| crystal | symmetry | system | theory | remark | result |
|---|---|---|---|---|---|
| ThPbBr₆ | No. 174 | Se_Br | r2SCAN+rVV10, against HSE06's band edges | - | defect's donor level, below the conduction-band bottom 2.58 eV; dopant's acceptor level above the valence-band top 1.31 eV; defect's deepest level, from the nearer band edge 1.31 eV |
| Tl₂O₅C | No. 63 | - | r2SCAN+rVV10 | - | magnetic moment 0.00 μB per atom |
| SnIrNb | No. 62 | - | DFT-r2SCAN | - | density 11.95 g/cm³; energy above competing phases 362 meV/atom; cohesive energy 5.89 eV/atom; states at Fermi level 0.31 per eV per atom |
| lanthanum oxyselenide | No. 164 | (011̄1) surface | the study of adsorption in HSE06 (starting from r2SCAN+rVV10's structures) | - | adsorption energy of CO by HSE06 -0.23 eV |
| VOs (B₂) with Os richness of 1 | - | - | PBE surface energies in the Wulff construction | - | share of {100} facets 12.7 % |
| Ni₂SrGe₂ | No. 139 | - | DFT-PBE | - | density 6.38 g/cm³; energy above competing phases -25 meV/atom; cohesive energy 4.23 eV/atom; states at Fermi level 0.65 per eV per atom |
| PtRh₂Re | No. 99 | (001) surface | RPBE | on the Rh side of (001), nearest to Rh | barrier to splitting gaseous N2 in RPBE 0.87 eV; barrier to splitting adsorbed N2 in RPBE 1.27 eV; transition-state energy for splitting N2 in RPBE 0.87 eV; energy of N2's fragments side by side in RPBE 0.36 eV |
| Rh₂LaGe₂ | No. 139 | - | DFT-r2SCAN | - | volume 18.7 Å³ per atom |
| RhOs₂YB₂ | No. 65 | (021) surface | DFT-r2SCAN | - | surface energy 2.36 J/m² |
| CaSrSeCl₂ | No. 156 | - | r2SCAN+rVV10 | - | density 3.30 g/cm³; energy above competing phases 74 meV/atom; cohesive energy 4.52 eV/atom |
| PtK₂H₄ | No. 136 | - | DFT-r2SCAN | - | formation energy -0.49 eV per atom |
| Ac₂PdO₄ | No. 139 | (103) surface | DFT-r2SCAN | - | work function 4.64 eV |